crystal, symmetry, functional, result
Ba₂AmS₆, P4₂/nmc, r2SCAN+rVV10, ab-plane effective electron mass 3.6 m_e; electron effective mass along c 9.6 m_e
C₆H₈FeN₁₀O₂S₂, C2/c, r2SCAN+rVV10, per-atom electron population of the occupied N(2p) states 3.0; centre of gravity of the occupied N 2p states with respect to the Fermi energy -6.06 eV; per-atom electron population of the occupied H(1s) states 0.4; centre of gravity of the occupied H 1s states with respect to the Fermi energy -9.03 eV; per-atom electron population of the occupied S(3p) states 4.3; centre of gravity of the occupied S 3p states with respect to the Fermi energy -3.42 eV
Y₄RhIn₃, P4/mmm, r²SCAN, per-atom electron population of the occupied Y(4d) states 2.1; centre of gravity of the occupied Y 4d states with respect to the Fermi energy -2.09 eV; per-atom electron population of the occupied Rh(4d) states 8.4; centre of gravity of the occupied Rh 4d states with respect to the Fermi energy -2.51 eV; per-atom electron population of the occupied In(5s) states 1.2; centre of gravity of the occupied In 5s states with respect to the Fermi energy -5.82 eV
Ag₂ZnSbS₄, I4̄, r²SCAN, E_f -0.30 eV per atom